Computed values

According to ωB97M-V//ωB97X-D3(BJ), the homogeneous gas-phase protolytic reaction between Ti(OH)Br<sub>3</sub> and H<sub>2</sub>O producing Ti(OH)<sub>2</sub>Br<sub>2</sub> and HBr has an Eckart tunneling correction factor for the highest transition state at 100 °C of 1.6, an Eckart tunneling correction factor for the highest transition state at 200 °C of 1.3, an Eckart tunneling correction factor for the highest transition state at 300 °C of 1.2 and an Eckart tunneling correction factor for the highest transition state at 400 °C of 1.2.